DFT results

Within DFT-PBEsol, the band of the O-H stretch of hydrogen-bonded OH bonded to Si (one mode per cell) at the reacting site before the step O-Hf(OMe)3* → O-HfH(OMe)2* + H2C=O (earlier: Hf(OMe)4 monomer binds at O-H and loses OMe as MeOH) on OH-terminated α-cristobalite SiO$_{2}$(101) with 4.9 single Si-OH groups per nm² (cell area 1.6 nm²) (remark: not checked against measurements) is found to have an IR intensity per cell with the field normal to the surface of 270 km/mol.